Relaxed structures from a DFT study of the In vacancy at the P core of the perfect 60° dislocation in InP (F-43m)

They can include metastable forms and reference structures, such as a clean host or a free molecule. Learned potentials proposed many of the starting structures, and made any amorphous part.

The defect in the dipole's cell (In287P288, charge -1), relaxed in r2SCAN:
575
Lattice="19.6787 -20.5315 -0.9592 23.5939 20.5315 0.4259 0 0 16.707" pbc="T T T"
P 25.749 -0.469 -0.301
P 11.289 -0.683 -0.141
P 23.919 -3.847 -0.008
In 19.031 -2.971 0.007
In 26.331 -2.988 -0.017
P 21.584 -17.549 0.141
In 24.062 -16.713 0.102
In 24.109 -6.41 0.129
P 16.684 -3.872 0.119
P 31.571 -3.554 0.108
In 16.828 -16.675 0.23
P 24.171 -14.129 0.194
In 26.611 -13.273 0.239
In 19.357 -13.239 0.24
P 26.648 -10.676 0.218
In 21.781 -9.822 0.209
P 21.702 -7.258 0.159
P 29.084 -7.172 0.17
In 16.887 -6.414 0.242
In 31.513 -6.211 0.211
P 16.959 -14.121 0.312
P 19.377 -10.68 0.262
In 29.075 -9.787 0.251
In 14.617 -9.845 0.387
P 14.53 -7.317 0.412
In 34.206 -2.883 0.397
P 12.236 -10.702 0.517
In 11.99 -3.094 0.463
P 42.265 -0.468 0.506
In 9.777 -6.49 0.586
In 37.493 0.446 0.58
P 7.393 -7.304 0.706
P 9.661 -3.977 0.67
P 35.019 -0.41 0.666
P 38.018 2.968 0.737
In 5.517 -2.919 0.777
P 6.511 -0.487 0.912
In 33.456 4.06 0.914
In 35.859 7.313 0.865
In 1.508 0.43 0.962
P 31.099 3.169 1.049
P 33.446 6.564 0.974
In 28.666 7.355 1.15
In 31.016 10.71 1.062
In 9.249 0.385 1.17
P 9.337 2.95 1.177
P 28.624 9.879 1.172
In 26.379 14.168 1.233
P 11.801 6.332 1.308
P 26.316 6.425 1.293
P 21.498 9.825 1.333
P 14.22 9.864 1.281
In 16.656 10.696 1.332
In 23.897 10.703 1.281
P 16.736 13.279 1.323
P 23.979 13.26 1.305
In 19.185 14.109 1.346
P 26.658 16.713 1.301
In 11.86 3.712 1.365
In 26.446 3.881 1.358
P 19.125 6.406 1.405
In 14.215 7.253 1.359
In 21.528 7.263 1.374
P 19.43 16.67 1.401
In 21.901 17.558 1.385
P 16.867 2.981 1.512
P 24.105 2.962 1.488
In 19.272 3.84 1.513
P 14.918 -0.502 1.724
P 29.314 -0.414 1.744
P 22.156 -0.458 1.8
In 17.276 0.436 1.758
In 24.52 0.431 1.757
In 31.427 0.854 2.032
P 20.262 -3.846 2.112
P 27.669 -3.797 2.106
In 22.647 -2.988 2.058
In 30.112 -2.889 2.139
In 20.405 -16.674 2.232
P 25.367 -7.248 2.229
In 20.475 -6.4 2.243
In 27.787 -6.376 2.243
In 15.463 -3.001 2.186
P 17.975 -17.57 2.294
P 20.543 -14.11 2.313
In 22.968 -13.257 2.28
P 22.997 -10.683 2.293
In 25.418 -9.829 2.299
P 18.092 -7.268 2.33
P 32.728 -7.145 2.32
In 15.813 -13.23 2.412
P 30.278 -10.703 2.354
In 18.186 -9.817 2.358
In 35.203 -6.377 2.448
P 15.803 -10.691 2.464
In 13.333 -6.472 2.507
P 13.17 -3.947 2.53
P 35.399 -3.799 2.487
In 37.923 -2.982 2.526
In 11.029 -9.852 2.601
P 38.615 -0.481 2.641
In 41.087 0.427 2.583
P 10.963 -7.335 2.66
In 6.285 -6.416 2.822
In 34.067 0.681 2.795
In 36.963 3.933 2.839
P 6.381 -3.88 2.932
In 8.783 -3.124 2.908
P 37.017 6.46 2.937
In 5.2 0.41 2.98
P 34.572 3.162 2.978
P 2.641 -0.445 3.056
In 29.921 4.044 3.149
In 32.262 7.384 3.072
P 32.212 9.896 3.135
P 5.558 2.969 3.17
P 29.874 6.552 3.224
In 8.059 3.761 3.272
P 8.133 6.362 3.296
In 27.451 10.732 3.274
P 27.484 13.268 3.325
P 9.58 -0.709 3.448
In 10.578 7.208 3.386
In 25.116 7.284 3.386
P 17.869 9.826 3.425
P 25.072 9.833 3.366
In 20.29 10.679 3.421
In 13.004 10.761 3.356
P 20.379 13.244 3.428
In 22.801 14.124 3.397
In 25.515 17.591 3.389
P 13.152 2.87 3.497
P 27.648 3.012 3.452
P 15.46 6.391 3.466
P 22.738 6.4 3.466
In 17.88 7.249 3.484
P 23.067 16.678 3.452
P 20.513 2.972 3.623
In 15.565 3.803 3.573
In 22.892 3.845 3.564
In 13.599 0.303 3.731
In 28.07 0.502 3.794
P 25.75 -0.465 3.882
P 18.526 -0.444 3.89
In 20.903 0.429 3.856
P 23.92 -3.845 4.169
In 19.021 -2.97 4.181
In 26.332 -2.985 4.16
P 21.561 -17.545 4.316
In 24.028 -16.685 4.304
P 21.702 -7.26 4.334
P 29.084 -7.184 4.346
In 24.108 -6.409 4.305
P 16.67 -3.863 4.296
P 31.572 -3.56 4.283
In 16.841 -16.685 4.394
P 24.16 -14.11 4.372
In 26.61 -13.291 4.427
In 19.364 -13.247 4.41
P 19.38 -10.687 4.437
P 26.648 -10.691 4.394
In 21.783 -9.827 4.382
In 29.075 -9.802 4.432
In 16.881 -6.407 4.417
In 31.511 -6.219 4.387
P 16.966 -14.13 4.48
In 14.612 -9.837 4.561
P 14.522 -7.306 4.588
In 34.208 -2.888 4.568
P 11.45 -0.674 4.608
P 12.222 -10.676 4.676
In 12.06 -3.13 4.689
P 42.195 -0.471 4.665
In 37.51 0.438 4.735
In 9.808 -6.591 4.809
P 35.034 -0.417 4.833
P 7.399 -7.331 4.891
P 38.029 2.96 4.902
P 9.768 -4.103 4.988
In 5.36 -2.934 5.049
In 35.855 7.334 5.033
In 1.398 0.448 5.116
In 33.458 4.063 5.085
P 33.447 6.568 5.139
P 6.083 -0.455 5.209
P 31.103 3.168 5.22
In 31.012 10.687 5.242
In 28.663 7.345 5.327
P 28.617 9.868 5.35
P 9.237 2.91 5.422
In 26.343 14.148 5.427
In 8.6 0.402 5.519
In 26.442 3.875 5.535
P 11.777 6.269 5.49
P 26.312 6.419 5.47
In 14.188 7.22 5.538
P 14.206 9.838 5.458
P 21.484 9.814 5.51
In 16.642 10.68 5.508
In 23.883 10.692 5.46
P 23.948 13.247 5.486
P 16.725 13.265 5.497
In 19.174 14.1 5.515
P 26.545 16.695 5.505
In 21.882 17.548 5.533
In 11.801 3.622 5.559
P 19.113 6.396 5.582
In 21.516 7.253 5.551
P 19.414 16.662 5.565
P 16.85 2.966 5.697
P 24.101 2.958 5.665
In 19.254 3.831 5.692
P 14.901 -0.519 5.918
P 29.321 -0.414 5.917
In 24.505 0.426 5.936
P 22.137 -0.459 5.983
In 17.253 0.419 5.95
In 22.642 -2.988 6.234
In 31.44 0.849 6.194
P 20.257 -3.845 6.286
P 27.67 -3.797 6.281
In 30.115 -2.89 6.314
In 20.396 -16.674 6.419
P 25.367 -7.248 6.401
In 20.472 -6.401 6.418
In 27.787 -6.376 6.416
In 15.469 -3 6.387
P 17.967 -17.575 6.474
P 20.539 -14.11 6.492
In 22.962 -13.252 6.469
P 22.994 -10.679 6.472
P 30.273 -10.729 6.532
In 18.187 -9.819 6.531
In 25.416 -9.828 6.471
P 18.089 -7.267 6.504
P 32.724 -7.158 6.496
In 15.82 -13.241 6.58
P 15.807 -10.703 6.627
In 35.197 -6.387 6.623
In 13.338 -6.488 6.706
P 35.393 -3.807 6.662
In 37.915 -2.989 6.698
In 11.037 -9.885 6.798
P 13.192 -3.972 6.77
P 38.591 -0.486 6.818
In 41.052 0.427 6.761
P 10.979 -7.375 6.893
In 6.272 -6.447 6.999
In 34.082 0.678 6.96
In 36.969 3.922 7.002
P 6.357 -3.92 7.118
In 8.752 -3.138 7.128
P 34.575 3.162 7.148
P 37.021 6.45 7.093
In 4.845 0.472 7.219
In 32.265 7.36 7.246
P 2.395 -0.438 7.254
In 29.921 4.03 7.323
P 32.219 9.868 7.305
P 5.49 2.981 7.375
P 29.874 6.537 7.398
In 8.016 3.747 7.537
P 8.112 6.35 7.496
P 25.061 9.821 7.542
In 12.997 10.744 7.534
In 27.441 10.714 7.452
P 27.47 13.248 7.503
P 27.646 3.004 7.626
P 15.439 6.37 7.645
P 22.729 6.389 7.641
In 10.568 7.171 7.574
In 25.108 7.273 7.561
P 17.851 9.808 7.602
In 20.27 10.662 7.597
P 20.347 13.228 7.605
In 22.763 14.106 7.577
P 22.978 16.661 7.633
In 25.395 17.58 7.585
P 9.399 -0.698 7.732
P 13.113 2.838 7.685
In 22.882 3.835 7.74
In 17.86 7.231 7.661
P 20.502 2.965 7.798
In 15.525 3.78 7.752
In 13.494 0.258 7.904
In 20.874 0.423 8.042
In 28.071 0.496 7.966
P 25.75 -0.471 8.053
P 18.491 -0.447 8.093
P 23.916 -3.848 8.344
In 26.329 -2.99 8.335
In 19.027 -2.968 8.362
P 21.539 -17.541 8.513
In 24.015 -16.674 8.527
P 21.699 -7.26 8.511
P 29.085 -7.179 8.518
In 24.106 -6.412 8.479
P 16.683 -3.861 8.488
P 31.575 -3.558 8.459
In 16.836 -16.69 8.577
P 24.151 -14.099 8.564
In 26.6 -13.269 8.614
In 19.361 -13.249 8.593
P 19.376 -10.687 8.615
P 26.644 -10.673 8.569
In 21.779 -9.826 8.562
In 29.074 -9.795 8.6
In 16.886 -6.406 8.6
In 31.513 -6.216 8.561
P 16.962 -14.133 8.66
In 14.627 -9.868 8.735
In 34.213 -2.885 8.747
P 12.247 -10.734 8.844
P 14.545 -7.344 8.762
P 11.316 -0.631 8.83
In 11.982 -3.087 8.866
P 42.114 -0.475 8.867
In 37.513 0.439 8.926
P 7.401 -7.379 9.049
In 9.786 -6.563 9.008
P 35.033 -0.412 9.013
P 38.021 2.963 9.082
P 9.703 -4.074 9.232
In 5.27 -2.979 9.208
In 35.865 7.285 9.202
P 5.832 -0.485 9.306
In 1.278 0.471 9.348
In 33.458 4.05 9.261
P 33.446 6.554 9.319
P 31.102 3.158 9.396
In 31.018 10.647 9.411
In 28.659 7.327 9.5
P 28.615 9.847 9.522
P 9.182 2.78 9.633
P 26.306 6.407 9.643
P 14.197 9.819 9.636
In 23.866 10.675 9.635
In 26.313 14.12 9.599
In 26.44 3.865 9.709
P 11.76 6.22 9.676
In 14.164 7.194 9.72
In 21.504 7.239 9.726
P 21.469 9.8 9.684
In 16.631 10.667 9.686
P 23.919 13.228 9.659
P 16.712 13.254 9.676
In 19.157 14.089 9.697
P 26.468 16.663 9.666
In 21.835 17.54 9.731
P 24.099 2.951 9.838
In 11.737 3.537 9.757
P 19.102 6.379 9.756
P 19.379 16.653 9.751
In 8.295 0.263 9.884
P 16.829 2.954 9.868
In 19.237 3.812 9.866
P 22.142 -0.466 10.15
P 29.318 -0.418 10.093
In 17.151 0.399 10.139
In 24.508 0.42 10.107
P 14.766 -0.502 10.188
In 22.641 -2.994 10.413
In 31.436 0.842 10.377
P 20.256 -3.847 10.469
P 27.67 -3.798 10.456
In 30.115 -2.892 10.489
In 20.384 -16.675 10.616
P 25.366 -7.244 10.579
In 20.473 -6.401 10.597
In 27.788 -6.377 10.59
In 15.457 -2.969 10.555
P 17.957 -17.573 10.664
P 20.537 -14.11 10.678
In 22.96 -13.248 10.659
P 22.993 -10.675 10.654
P 30.275 -10.705 10.701
In 18.185 -9.819 10.711
In 25.415 -9.823 10.651
P 18.09 -7.268 10.686
P 32.726 -7.147 10.672
In 15.816 -13.243 10.763
P 15.806 -10.705 10.819
In 35.2 -6.38 10.803
P 35.394 -3.801 10.846
In 11.046 -9.953 10.947
In 13.344 -6.52 10.86
P 13.211 -4.009 10.867
In 37.916 -2.985 10.896
P 11.007 -7.457 11.014
P 38.593 -0.482 11.018
In 41.056 0.427 10.994
In 34.078 0.677 11.143
P 6.268 -4.053 11.23
In 36.966 3.921 11.189
In 8.575 -3.052 11.333
P 34.572 3.16 11.33
P 37.018 6.448 11.287
P 2.331 -0.443 11.449
In 4.754 0.461 11.378
In 32.258 7.347 11.425
In 29.918 4.023 11.498
P 32.212 9.854 11.49
P 5.522 2.95 11.553
P 29.867 6.53 11.576
In 27.422 10.675 11.62
In 29.844 13.983 11.574
P 8.113 6.365 11.66
In 10.562 7.2 11.732
In 25.1 7.255 11.736
P 25.043 9.798 11.715
In 13 10.758 11.705
P 27.437 13.2 11.667
P 27.642 3.001 11.803
In 8.104 3.747 11.763
P 15.444 6.365 11.82
P 22.721 6.38 11.816
In 17.861 7.228 11.834
P 17.852 9.807 11.779
In 20.271 10.66 11.774
P 20.344 13.226 11.783
In 22.76 14.101 11.756
P 22.962 16.657 11.817
In 25.376 17.569 11.763
P 13.104 2.838 11.899
In 15.513 3.768 11.925
In 22.881 3.827 11.914
P 20.502 2.959 11.969
In 28.069 0.493 12.142
P 18.503 -0.452 12.236
P 25.749 -0.473 12.227
In 20.882 0.418 12.202
In 13.411 0.266 12.303
P 8.286 -0.648 12.358
P 23.919 -3.848 12.522
In 19.014 -2.972 12.542
In 26.331 -2.991 12.512
P 31.573 -3.555 12.638
P 21.547 -17.542 12.7
In 24.024 -16.695 12.674
P 24.162 -14.113 12.741
P 26.646 -10.67 12.747
In 21.78 -9.823 12.742
P 21.701 -7.259 12.689
P 29.085 -7.174 12.696
In 24.108 -6.411 12.658
In 31.513 -6.212 12.738
P 16.664 -3.859 12.659
In 16.83 -16.684 12.765
P 16.96 -14.129 12.843
In 26.612 -13.267 12.78
In 19.357 -13.245 12.772
P 19.377 -10.685 12.793
In 29.075 -9.79 12.775
In 16.879 -6.402 12.773
P 11.101 -0.813 12.755
In 14.615 -9.853 12.918
P 14.531 -7.326 12.949
In 12.005 -3.17 12.941
In 34.209 -2.884 12.929
P 12.232 -10.711 13.045
In 9.797 -6.714 13.111
P 42.18 -0.467 13.083
In 37.503 0.44 13.115
P 7.38 -7.393 13.235
P 9.766 -4.254 13.176
P 6.097 -0.657 13.195
P 35.026 -0.412 13.197
In 5.24 -3.065 13.299
P 38.018 2.963 13.268
In 33.456 4.056 13.442
In 35.86 7.305 13.394
P 33.444 6.56 13.502
In 1.379 0.451 13.616
P 31.098 3.166 13.577
In 31 10.635 13.598
P 9.342 2.723 13.743
In 28.654 7.321 13.68
P 28.602 9.84 13.7
P 11.808 6.346 13.839
P 26.302 6.406 13.822
P 14.221 9.868 13.81
In 23.872 10.672 13.813
P 23.922 13.222 13.835
In 26.317 14.095 13.769
P 26.449 16.634 13.837
In 11.698 3.718 13.883
In 26.439 3.865 13.887
P 19.113 6.393 13.932
In 21.515 7.246 13.903
In 14.21 7.258 13.887
P 21.475 9.805 13.862
In 16.655 10.696 13.862
P 16.73 13.278 13.854
In 19.177 14.106 13.881
P 19.41 16.667 13.94
In 21.875 17.551 13.938
P 16.858 2.968 14.038
P 24.098 2.952 14.016
In 19.259 3.829 14.039
P 14.909 -0.504 14.345
P 22.145 -0.464 14.32
P 29.315 -0.416 14.271
In 17.262 0.424 14.306
In 24.51 0.421 14.281
P 20.26 -3.849 14.64
P 27.669 -3.797 14.635
In 22.644 -2.992 14.587
In 31.43 0.849 14.553
In 15.447 -2.998 14.742
In 30.113 -2.89 14.667
P 10.028 -0.595 14.727
P 17.961 -17.567 14.844
In 20.388 -16.664 14.791
In 22.964 -13.25 14.825
P 22.996 -10.677 14.83
In 25.417 -9.823 14.829
P 25.367 -7.244 14.758
In 20.473 -6.402 14.773
In 27.788 -6.375 14.769
P 20.538 -14.102 14.855
In 15.813 -13.235 14.942
P 30.281 -10.682 14.884
In 18.185 -9.817 14.886
P 18.091 -7.268 14.856
P 32.731 -7.136 14.851
P 15.804 -10.697 14.995
In 13.329 -6.48 15.045
In 35.206 -6.372 14.981
P 35.4 -3.795 15.025
P 13.161 -3.963 15.062
In 37.923 -2.98 15.074
In 11.037 -9.898 15.155
P 10.979 -7.39 15.228
In 8.894 -2.969 15.153
P 38.597 -0.477 15.199
In 41.062 0.43 15.175
In 6.316 -6.386 15.321
P 6.479 -3.849 15.344
In 34.068 0.68 15.323
In 36.962 3.927 15.369
In 5.364 0.393 15.49
P 34.569 3.162 15.51
P 37.016 6.453 15.468
P 2.714 -0.456 15.585
In 32.261 7.363 15.608
P 5.61 2.964 15.681
In 8.147 3.774 15.686
In 29.919 4.033 15.681
P 32.213 9.872 15.676
P 8.138 6.38 15.834
P 29.871 6.54 15.757
In 27.458 10.736 15.8
P 27.511 13.275 15.84
In 10.577 7.232 15.899
In 25.118 7.285 15.915
P 25.078 9.834 15.894
In 13.009 10.772 15.883
In 22.795 14.122 15.939
P 13.159 2.94 16.005
P 27.644 3.007 15.983
P 15.472 6.41 15.994
P 22.739 6.4 15.994
In 17.89 7.257 16.013
P 17.872 9.833 15.956
In 20.291 10.68 15.954
P 20.374 13.246 15.963
P 23.049 16.677 16.004
In 25.487 17.605 15.965
P 20.516 2.972 16.148
In 15.576 3.825 16.094
In 22.894 3.845 16.093
In 13.6 0.414 16.334
In 28.069 0.498 16.322
P 18.546 -0.446 16.42
In 20.917 0.431 16.385
